Computed values

Within MACE-MPA-0 (machine-learned potential), PbSiCSn (Pmn21, no. 31) (remark: without LO-TO splitting) is found to have a highest phonon wavenumber at q = 0 (without LO–TO splitting) of 650 cm^-1.
anti-CdCl2-type dicesium oxide (+2.4% biaxial strain in the (0001) plane) was studied in DFT-r2SCAN, where its minimum optical phonon frequency ω_min at the Γ point (imaginary modes negative) equals 51.52 cm^-1, its direction-averaged optical dielectric constant equals 3.950 and its directionally averaged long-wavelength refractive index equals 1.988.